DFT results

GGA-PBEsol run on CdHgSeTe [Pmc2₁] finished: bulk modulus = 46 GPa
PET-OMAD-S (machine-learned potential) run on Ti₂ZnAl₃ intermetallic [P6₃/mmc] finished: elastic constant C44 = 70.48 GPa, Poisson's ratio (Hill average) = 0.215, longitudinal speed of sound in a polycrystal = 7.031 km/s, transverse speed of sound in a polycrystal = 4.237 km/s, elastic Debye temperature = 562.0 K
r²SCAN run on VNi₇ intermetallic [Fm3̄m] (remark: doubtful) finished: lattice constant a = 7.000 Å
OFR2 run on WNi₆Ga intermetallic [P4/mmm] finished: density of states within about 0.4 eV of the Fermi level = 0.752 states/eV per atom
r²SCAN run on In2AlAs3 [P63mc], neutral In interstitial, 36-atom cell, from the pure elements (remark: doubtful) finished: formation energy = 2.96 eV
vdW-DF3-opt1 run on Y₂CuSe (yttrium copper selenide) [Cmcm], (100)-oriented surface, 11.6 Å thick (remark: doubtful: it includes the strain energy of another functional's geometry) finished: surface energy = 1.35 J/m2
r²SCAN run on Pd8AgZn2 [Immm] finished: volume = 15.2 Å³/atom
GGA-PBEsol run on BaZrIr intermetallic [P4/nmm], neutral vacancy on the barium sublattice (V_Ba), pure-element reservoirs, 24-atom supercell finished: formation energy = 1.63 eV